DFT results

ωB97M-V//r²SCAN+rVV10 predicts that trimethylaluminium adsorbed on a full inhibitor layer of bis(dimethylamino)dimethylsilane (bound by SiMe2(NMe2)2 + H* → SiC4H12N* + C2H7N; 1.8 per nm²) on amorphous Al2O3 with 7.2×10¹⁴ OH/cm² (lateral cell area: 1.11 nm²) (remark: not checked against measurements; one patch of a glass that a learned potential made; the slab has a lower form) has a non-dissociative adsorption energy (negative if bound) of -1.67 eV.
r²SCAN+rVV10 gives the reaction Si-C + HBr → Si-Br + H-C of one molecule with one Si-C bond in amorphous Si36N22C28H54 (SiCN:H, [H] = 39 at.%) (at one 1.89 Å bond picked for a low transition state, with the attacked Si bonded to 1 H, 2 N and 1 C, and the leaving C to 1 H and 3 Si at angles of 99°, 112° and 124° to the bond) (remark: the glass is a bond-switching model; the highest of 2 saddles) a ΔZPE‡ relative to the separated gas molecule and glass host of -0.05 eV.
optB88-vdW//rev-vdW-DF2 predicts that the reaction Ir(acac)* + H* → Ir* + Hacac* on Ir(111) (Hacac: acetylacetone (enol), acac: acetylacetonate) (remark: this method puts whole depositions too far uphill) has a reaction energy E_rxn, non-interacting separate adsorbates of 0.65 eV.
transition-state theory on optB88-vdW//r²SCAN+rVV10 gives the reaction [C5H7O2]* + HfCp(OMe)3 → OMe* + [C5H7O2]Hf(C5H5)(OMe)2 (HfCp(OMe)3 = (cyclopentadienyl)trimethoxohafnium) at a full inhibitor layer of acetylacetone (enol) (bound by Hacac + NH2* → C5H7O2* + NH3; 3.4 per nm²) on a-Si3N4 slab terminated by NH2 (4.3 nm⁻²) and NH (4.3 nm⁻²) (1.16 nm² supercell, gas pressure 10 Pa) (remark: not checked against measurements; from a constrained structure, not a true saddle; its edge-sharing tetrahedra may be unusually reactive; one patch of a glass that a learned potential made; the slab has a lower form; with estimated vibrations) an Arrhenius activation energy Ea with the adsorbed state as initial state, T = 250 °C of 4.41 eV, a log10 of the forward rate constant from the adsorbed state (s⁻¹) at 250 °C of -33.5 and a decadic logarithm of the reaction probability per incident molecule at 250 °C of -42.3.
harmonic transition-state theory on rev-vdW-DF2 gives SiH4* dissociation to SiH3* + H* at the (321) surface of molybdenum (remark: this method missed its lab check on barriers; the path may rise further; it probably has a faster way to split; only an estimate, as no saddle converged; a reactant or product has no intact minimum) a log₁₀(k_−1/s⁻¹), reverse step, per site with θ = 1 for each reacting adsorbate, T = 300 °C of 3.2.
r2SCAN meta-GGA gives an O atom (neighbours Zn at 1.90 Å (which has 4 O), Zn at 1.95 Å (4 O), Zn at 2.13 Å (4 O), In at 2.15 Å (6 O); 2.44 Å from the defect) at interstitial H (charge -1; as H on metal; nearest metals Zn at 1.7 Å, Zn at 1.7 Å, Zn at 2.6 Å, Zn at 2.6 Å and Zn at 2.7 Å) in non-crystalline In-Zn oxide of metal composition In:Zn = 1:3 (remark: not checked against measurements; a learned potential made the glass; usually not the lowest form at this charge; without the cell's charged background, about 0.2 eV higher per unit of positive charge; with the core hole its sign may differ) an initial-state contribution to the O 1s binding energy shift from the average over O atoms in the defect-free film of -0.45 eV and an initial-state chemical shift of the O 1s XPS binding energy from the same atom's defect-free value of -0.85 eV.
CCSD(T)//ωB97X-D3(BJ) predicts that the gas-phase dissociative ionization e⁻ + Si(nPr)Cl2 → Si(nPr)Cl + Cl⁺ + 2 e⁻ (remark: not checked against measurements) has a minimum energy thermochemically required for the reaction at 0 K of 16.24 eV.
r²SCAN-D4//PBE0-D3(BJ) predicts that the gas-phase reaction MgCpCl → MgCp + Cl (remark: not checked against measurements) has a bond dissociation enthalpy, ΔH_298 of 469.6 kJ/mol.
r²SCAN+rVV10 predicts that La-doped layered hexagonal GaN (33.3% of cation sites, layers held flat) (film constrained in plane to the (0001) net of the wurtzite phase, equibiaxial strain +3%, alloy modeled by one Ga32La16N48 SQS) has an average Bader charge per Ga atom of 1.57 e, an average Bader charge per La atom of 1.85 e and an average Bader charge per N atom of -1.67 e.
r2SCAN meta-GGA predicts that amorphous indium gallium oxide (In:Ga = 2:1 in atomic ratio) with interstitial oxygen (site forming a peroxide in charge state 0, one O bonded to Ga (1.86 Å) and In (2.17 Å), the other to two In (2.22 and 2.52 Å)) (remark: a learned potential made the glass; not checked against measurements, and a related check on crystals missed; a single hole may be bound too weakly; one site in one model; includes a lasting rearrangement of the glass; a lower form of another sort isn't counted; the holes would rather be in the valence band) has a (-/2-) defect level below the bottom of the conduction band of 1.38 eV and a (-/2-) defect level above the top of the valence band of -0.03 eV.
harmonic transition-state theory on RPBE//rev-vdW-DF2 gives the reaction SiBrI3* → SiI3* + Br* on Si-terminated TaSi2(10-12) (remark: further bonds break past the saddle) a log₁₀(k_−1/s⁻¹), reverse step, per site with θ = 1 for each reacting adsorbate, T = 300 °C of 1.5 and a log10 of the reactive sticking coefficient at 300 °C of -9.6.
HSE06 (relaxed in HSE06) predicts that interstitial O in amorphous InGaZnO4 of low density (4.75 g/cm³) (at a site where it rests at charge 0 as a peroxide ion, with O bonded to Ga at 1.90 Å, In at 2.28 Å, and O bonded to Zn at 2.15 Å, In at 2.25 Å, In at 2.26 Å) (remark: a learned potential made the glass; not checked against measurements, and a related check on crystals missed; one site in one model) has a (0/-) defect level below the bottom of the conduction band of 0.76 eV and a (0/-) defect level above the top of the valence band of 1.87 eV.
transition-state theory on rev-vdW-DF2//r²SCAN+rVV10 (no better than guessing on published processes) predicts that the initial uptake of bis(tert-butylimido)bis(dimethylamido)molybdenum after the inhibitor acetylacetone (enol) (100 Pa; a full layer wherever it stays) on uncovered TiN(100) compared with amorphous SiO2 having an OH density of 4.1 nm⁻² (precursor pressure at the surface 10 Pa) (remark: this method missed its lab check on sticking probabilities; first steps on ideal surfaces, not a film's selectivity; one patch of a glass that a learned potential made; the slab has a lower form; this approach missed its lab check on selectivity; uptake on SiO2 may be too high; uptake on TiN(100) may be too low) has an orders of magnitude in uptake-rate ratio, TiN(100) over SiO2, at 150 °C of -55.6, an orders of magnitude in uptake-rate ratio, TiN(100) over SiO2, at 250 °C of -47.1 and an orders of magnitude in uptake-rate ratio, TiN(100) over SiO2, at 350 °C of -41.3.
r2SCAN meta-GGA predicts that a Ge dangling bond (backed by three Ge) with added H near the interface of GeO2 on Ge(001) (model 2) (z = 2.3 Å into Ge, with z = 0 at interface 1) (remark: one site in one model; this method missed its lab check) has a relaxed Ge-H bond length, charge 0 of 1.534 angstrom, a harmonic Ge-H stretch frequency at charge 0 of 2072 cm⁻¹, an anharmonic Ge-H stretch wavenumber, charge state 0 of 2003 cm⁻¹, a harmonic Ge–deuterium stretch wavenumber, q = 0 of 1475 cm⁻¹ and an anharmonic fundamental Ge–²H stretch wavenumber, charge state 0 of 1440 cm⁻¹.
r²SCAN+rVV10 predicts that the etch step *Al + *NH2 + HF(g) + HF(g) → *Al-F + HF(g) + NH3(g) (HF turning NH2 into NH3, with a second HF as the proton's relay) on AlN(10-10), with one NH2 on each top Al and one H on each top N (0.93 nm² cell) (remark: not checked against measurements) has a reaction energy from separated reactants to separated products of -1.44 eV, an energy of reaction from infinitely separated reactants to surface-bound products prior to desorption of -1.58 eV and a product desorption energy (total for both gas molecules) of 0.14 eV.
HSE06-D3(BJ)//r²SCAN+rVV10 with a CCSD(T) cluster correction gives the etch step (*O)3Ge(OH) + HF(g) + H2O(g) → (*O)3GeF + H2O(g) + H2O(g) (HF replacing OH, with H2O as the proton's relay; Ge in place of the reacting Si atom) on single-silanol-terminated (101) surface of α-cristobalite SiO2 with a hydroxyl density of 4.9 nm⁻² (periodic slab with a lateral area of 1.63 nm²) (remark: not checked against measurements) a simultaneous adsorption energy of both reactant molecules (below zero when bound) of -1.15 eV, a reaction energy from separated reactants to separated products of -0.08 eV, an energy of reaction from infinitely separated reactants to surface-bound products prior to desorption of -1.09 eV and a product desorption energy (total for both gas molecules) of 1.00 eV.
HSE06 hybrid DFT predicts that a Sn substitutional on Hf in hafnon (HfSiO4) (lowest-energy configuration for each charge state) (remark: not checked against measurements) has a (0/2-) defect level above the top of the valence band of 5.10 eV, a shift per unit pressure of the (0/-2) defect level measured from the valence band edge, ET − EV of 63 meV/GPa and a ∂(E_CBM − ε(0/-2))/∂P of -39 meV/GPa.
r²SCAN+rVV10 gives atomic O adsorbed on bare bixbyite Y2O3(111) (coverage of 0.52 nm⁻²) a shortest bond length between an O atom of the adsorbate and an Y atom of the surface of 2.33 angstrom and a nearest adsorbate O–surface O bond distance of 1.50 angstrom.
r2SCAN meta-GGA gives an O atom (bonded to 1 In and 2 Zn; 3.24 Å from the defect) at an O vacancy holding one H (charge -1; as H on metal; the missing O was bonded to 3 In; nearest metals In at 2.1 Å, In at 2.1 Å, In at 2.3 Å, In at 3.5 Å and Zn at 3.5 Å) in non-crystalline In-Zn oxide of metal composition In:Zn = 1:5 (remark: such values missed their lab check; a learned potential made the glass; it may ionize in a larger cell; metals trap two of the electrons, and in HSE06 such forms are almost never as stable as charge +1) a nuclear quadrupole coupling constant C_Q of ¹⁷O of 3.86 MHz and an asymmetry ηQ of the quadrupole coupling tensor of 0.37.
B2GP-PLYP-D3(BJ)//ωB97X-D3(BJ) predicts that the gas-phase dissociative electron attachment e⁻ + CoMe → Co⁻ + CH3 (remark: not checked against measurements; spin-contaminated; an electronic state is unsure) has a minimum energy thermochemically required for the reaction at 0 K of 0.88 eV.
transition-state theory on optB88-vdW//r²SCAN+rVV10 (no better than guessing on published processes) predicts that the initial uptake of (ethylcyclopentadienyl)(pyrrolyl)ruthenium after the inhibitor acetic acid (100 Pa; a layer with a one-molecule gap in each cell wherever it stays) on bare Ru(0001) versus amorphous SiO2 with 4.1 OH per nm² (precursor at 10 Pa) (remark: r2SCAN+rVV10 missed its lab check on sticking probabilities; first steps on ideal surfaces, not a film's selectivity; one patch of a glass that a learned potential made; the limits are for a further step that takes 1 s or no time; the slab has a lower form; this approach missed its lab check on selectivity; uptake on Ru(0001) is rough; uptake on SiO2 may be too low) has a lower bound on log10 of the ratio of uptake rates, Ru(0001) to SiO2, at 150 °C of -18.0 and an orders of magnitude by which uptake on Ru(0001) is faster than on SiO2 at 150 °C, upper limit of -11.5.
LAK on r²SCAN+rVV10 geometries predicts that 2H-stacked WS2 (P63/mmc) in which phosphorus substitutes for 1.56% of the sulfur atoms (impurity density 5.7×10²⁰ cm⁻³) (non-SOC calculation, bulk layered phase, ordered array of charge-neutral dopants, undoped lattice constants from r2SCAN+rVV10) (remark: not checked against measurements) has an energy of the conduction valley at 0.25 of the way from K to H relative to the band edge (undoped host) of 0.163 eV and a change on doping in the energy of the conduction valley at 0.25 of the way from K to H relative to the band edge of 0.001 eV.
r²SCAN+rVV10 predicts that polar orthorhombic (Pca21) ZrO2 with Sr on 6.25% of the cation sites and compensating vacancies on 3.12% of the O sites ((111) film at 0% biaxial strain, one quasi-random Zr30Sr2O62 cell, single domain, axis 1 the long one and 3 along the polarization as counted from fluorite) (remark: not checked against measurements) has an elastic stiffness C11 of 339 GPa, an elastic stiffness C22 of 334 GPa, an elastic stiffness C33 of 340 GPa, an elastic stiffness C23 of 112 GPa, an elastic stiffness C13 of 108 GPa and an elastic stiffness C12 of 134 GPa.
transition-state theory with Eckart tunneling on r²SCAN-D4//ωB97X-D3(BJ) predicts that the abstraction reaction Al(C2H5)3 + OH → Al(C2H4)(C2H5)2 + H2O in the gas phase (remark: in ωB97M-V at 300 °C it's limited by collisions, so only an upper bound; overstated, as the saddle lies below the reactants; the pair may be trapped as a complex) has a log₁₀ of the rate coefficient in cm³ molecule⁻¹ s⁻¹ at 100 °C in the high-pressure limit of -9.2, a log₁₀ of the rate coefficient in cm³ molecule⁻¹ s⁻¹ at 200 °C in the high-pressure limit of -9.2, a log₁₀ of the rate coefficient in cm³ molecule⁻¹ s⁻¹ at 300 °C in the high-pressure limit of -9.1 and a log₁₀ of the rate coefficient in cm³ molecule⁻¹ s⁻¹ at 400 °C in the high-pressure limit of -9.1.